First-principles data

According to r2SCAN meta-GGA, Ba3CrO6 (space group Cmc21) has a theoretical E_g (nonpolar reference) of 0.85 eV. At the r2SCAN+rVV10 level, HgZn3Se4 (space group Pmn2_1) shows a theoretical E_g (nonpolar reference) of 0.43 eV.